compound  system  method  remark  result
HCl adsorbed on a clean amorphous InGaZnO4 surface  non-dissociative adsorption, θ = 0.86 nm⁻²  RPBE-D3//r2SCAN+rVV10  not checked against measurements; one small patch, and a learned potential made the glass; at best metastable, as a reacted form is lower in r2SCAN+rVV10  adsorption energy (negative if bound) -0.35 eV
Hf(NMe2)4 adsorbed on bare CoSi2(111), ending in a Si-Co-Si trilayer  non-dissociative adsorption, θ = 0.91 nm⁻²  rev-vdW-DF2  not checked against measurements  adsorption energy (negative if bound) -3.28 eV
SiCl3CH3 bound to the silicon-terminated (10-11) face of hexagonal-phase MoSi2  -  RPBE//rev-vdW-DF2  the same calculation in rev-vdW-DF2 missed its lab check  adsorption energy (negative if bound) 0.20 eV; formation energy (against CH4(g), SiH4(g), HCl(g) and H2(g)) -1.76 eV
SiI2 adsorbate on TaSi2(10-12), Si-terminated  -  optB88-vdW//rev-vdW-DF2  the same calculation in rev-vdW-DF2 missed its lab check; some starts fell apart, so it may be short-lived  adsorption energy (negative if bound) -2.19 eV; formation energy (against HI(g), SiH4(g) and H2(g)) -2.31 eV
ZrCl4 adsorbate on the (101) surface of α-cristobalite SiO2 with a single silanol coverage of 4.9 per nm²  non-dissociative adsorption, θ = 0.61 nm⁻²  HSE06-D3//r2SCAN+rVV10  the same calculation in r2SCAN+rVV10 missed its lab check  adsorption energy (negative if bound) -1.10 eV
SiMe3(OMe) adsorbed on amorphous Si2N2O with 1.7 NH2, 3.4 OH and 3.4 NH per nm²  coverage 0.85 per nm², intact  HSE06-D3//r2SCAN+rVV10  not checked against measurements; one small patch, and a learned potential made the glass; the surface is metastable, as it has a lower form  adsorption energy (negative if bound) -0.85 eV
CH3-precovered Mo(110) (7.1 CH3 per nm²) with adsorbed CH4  1.12 nm² surface supercell  RPBE//rev-vdW-DF2  the same calculation in rev-vdW-DF2 missed its lab check on clean surfaces  adsorption energy (negative if bound) 0.29 eV; change in adsorption energy from the clean surface (positive if weaker) 0.20 eV
TiCl4 adsorbed on fluorinated anatase TiO2(001), with 4.7 terminal F per nm²  coverage 0.78 per nm², intact  HSE06-D3//r2SCAN+rVV10  not checked against measurements; the real surface's reconstruction is left out  adsorption energy (negative if bound) -1.50 eV
AsH3 on the chlorinated monoclinic HfO2(-111) slab, terminal Cl at 2.3 nm⁻² and bridging Cl at 6.9 nm⁻²  non-dissociative adsorption, θ = 0.76 nm⁻²  HSE06-D3//r2SCAN+rVV10  not checked against measurements  adsorption energy (negative if bound) -0.34 eV
AlMe2Cl adsorbed on Si0.5Ge0.5(100), with OH on each dimer's Si and H on its Ge, on alternate sides of the row  non-dissociative adsorption, θ = 0.82 nm⁻²  rev-vdW-DF2//r2SCAN+rVV10  not checked against measurements; one random arrangement of the alloy; counts from the monomer, though the vapour can be largely dimers  adsorption energy (negative if bound) -1.43 eV
H2O2(ads) on TiN(111) with oxygen termination (1 ML, next nitrogen sites) and an H:O ratio of 1:3 in the terminating layer, H being bound to O  non-dissociative adsorption, θ = 1.08 nm⁻²  rev-vdW-DF2  not checked against measurements; an idealized termination; at best metastable, as a reacted form is lower in r2SCAN+rVV10  adsorption energy (negative if bound) -0.77 eV
AlBrI2 adsorbed on Al-terminated γ-TiAl(110)  -  RPBE//rev-vdW-DF2  the same calculation in rev-vdW-DF2 missed its lab check; some starts fell apart, so it may be short-lived  adsorption energy (negative if bound) -1.30 eV; formation energy (against Al(s), HBr(g), HI(g) and H2(g)) -4.06 eV
Si(OEt)4 adsorbed on Si(111), with one H on each top Si atom  non-dissociative adsorption, θ = 0.87 nm⁻²  ωB97M-V//r2SCAN+rVV10  not checked against measurements  adsorption energy (negative if bound) -0.70 eV
H2O adsorbed on a free monolayer of MoS2  coverage 0.72 per nm², intact  RPBE-D3//r2SCAN+rVV10  not checked against measurements  adsorption energy (negative if bound) -0.14 eV
CH3C-precovered Rh(111) (4.0 CH3C per nm²) with adsorbed CH3CHCH2  1.01 nm² surface supercell  r2SCAN+rVV10//rev-vdW-DF2  the same calculation in rev-vdW-DF2 missed its lab check on clean surfaces; the slab's lower magnetic state isn't used  adsorption energy (negative if bound) -1.32 eV; change in adsorption energy from the clean surface (positive if weaker) 0.23 eV
CHF3 on the bare Cu2O(111) surface  non-dissociative adsorption, θ = 0.81 nm⁻²  RPBE-D3//r2SCAN+rVV10  not checked against measurements; the surface is metastable, as it has a lower form  adsorption energy (negative if bound) -0.27 eV
RhCl(PF3)2 on the mixed aluminum/rhodium-terminated RhAl (110) surface  -  rev-vdW-DF2  this method missed its lab check; some starts fell apart, so it may be short-lived  adsorption energy (negative if bound) -3.07 eV; formation energy (against Rh(s), HCl(g), HF(g), PH3(g) and H2(g)) -5.76 eV
RuCp2 adsorbed on bare α-Al2O3(0001)  coverage 0.73 per nm², intact  RPA@PBEsol//r2SCAN+rVV10  not checked against measurements  adsorption energy (negative if bound) -1.06 eV
dicobalt hexacarbonyl tert-butylacetylene adsorbed on bare C54-TiSi2(001)  non-dissociative adsorption, θ = 0.64 nm⁻²  optB88-vdW  not checked against measurements; partly dissociated, with a bond stretched by over 18%; the thin slab distorts; the surface is metastable, as it has a lower form  adsorption energy (negative if bound) -4.64 eV
MoH2Cp2 adsorbed on Mo/N-terminated β-Mo2N(001)  -  RPBE//rev-vdW-DF2  the same calculation in rev-vdW-DF2 missed its lab check  adsorption energy (negative if bound) -1.31 eV; formation energy (against Mo(s), CH4(g) and H2(g)) 11.81 eV
NH3 adsorbed on a free monolayer of WSe2  coverage 0.66 per nm², intact  HSE06-D3//r2SCAN+rVV10  not checked against measurements  adsorption energy (negative if bound) -0.20 eV
hydroxylated wurtzite ZnO(0001) (5.6 bridging OH per nm²) with adsorbed AlCl3  non-dissociative adsorption, θ = 0.92 nm⁻²  RPA@PBEsol//r2SCAN+rVV10  not checked against measurements; partly dissociated, with a bond stretched by over 18%; the slab has an unscreened polarization field; counts from the monomer, though the vapour can be largely dimers; at best metastable, as a reacted form is lower in r2SCAN+rVV10; a bond of the surface opens  adsorption energy (negative if bound) -3.65 eV
atomic H adsorbed on 4H-SiC(0001), with one OH on each top Si atom  coverage of 1.02 nm⁻²  RPBE-D3//r2SCAN+rVV10  not checked against measurements; an idealized termination  adsorption energy (negative if bound) -0.04 eV; adsorption energy (against half a free H2 molecule) 2.25 eV
CO-precovered Ru(0001) (7.9 CO per nm²) with adsorbed RuO3  1.02 nm² surface supercell  r2SCAN+rVV10//rev-vdW-DF2  the same calculation in rev-vdW-DF2 missed its lab check on clean surfaces  adsorption energy (negative if bound) -4.52 eV; change in adsorption energy from the clean surface (positive if weaker) 1.08 eV